Computed values

Ca2BiI (R-3m)
functional: an optimally tuned hybrid with spin-orbit coupling
calculated band gap: 1.41 eV

K2PtF6 (P-3m1)
functional: an optimally tuned hybrid with spin-orbit coupling
calculated band gap: 7.57 eV

KCl3 (Pbca)
functional: DD-r²SCANH
calculated band gap: 5.53 eV

CsPd2Si2 (I4/mmm)
functional: r²SCAN+rVV10
calculated band gap: 0.00 eV